Computed values

Task: estimate the PET-OMat-S (machine-learned potential) result for AuCaP [P-6m2].
Answer: incompressibility 70 GPa